Computed values

DFT-LDA run on CoCuLaP2 (I-4m2, #119), (100) face, 7.9 Å thick (remark: doubtful: it includes the strain energy of another functional's geometry) finished: γ_surf = 1.37 J/m²
PET-OMat-S (machine-learned potential) run on VNbTi (P4/nmm, #129), (110) face, 4.5 Å thick finished: γ_surf = 1.86 J/m²
HSE06 hybrid DFT run on Ti5Te4 (I4/m, #87), (101) face, 3.4 Å thick (remark: doubtful: it includes the strain energy of another functional's geometry) finished: γ_surf = 0.99 J/m²
DFT (PBEsol) run on Al7Zn2 (P-31m, #162), (10-10) face, 8.5 Å thick finished: γ_surf = 1.01 J/m²
HSE06 hybrid DFT run on Bi2Rh (P21/c, #14), (010) face, 3.4 Å thick (remark: doubtful: it includes the strain energy of another functional's geometry) finished: γ_surf = 0.80 J/m²
HSE06 hybrid DFT run on GaIr2YSi (P4/nmm, #129), (100) face, 6.1 Å thick (remark: doubtful: it includes the strain energy of another functional's geometry) finished: γ_surf = 1.78 J/m²
rev-vdW-DF2 run on SnCa2Ba (Cmcm, #63), (001) face, 4.5 Å thick (remark: doubtful: it includes the strain energy of another functional's geometry) finished: γ_surf = 0.61 J/m²
vdW-DF2 run on BiGaSr4 (C2/c, #15), (110) face, 15.1 Å thick (remark: doubtful: it includes the strain energy of another functional's geometry) finished: γ_surf = 0.48 J/m²
PBEsol+U run on VNbO5 (P21/m, #11), (010) face, 7.4 Å thick (remark: doubtful: it includes the strain energy of another functional's geometry) finished: γ_surf = 0.69 J/m²
PET-OMAD-S (machine-learned potential) run on GaRhY (Pnma, #62), (010) face, 8.5 Å thick finished: γ_surf = 1.39 J/m²
DFT (PBEsol) run on Sn2AuPd3Sb6 (R-3, #148), (0001) face, 3.8 Å thick finished: γ_surf = 0.50 J/m²
r2SCAN meta-GGA run on ZnMgTe2 (Pna21, #33), (010) face, 17.7 Å thick finished: γ_surf = 0.30 J/m²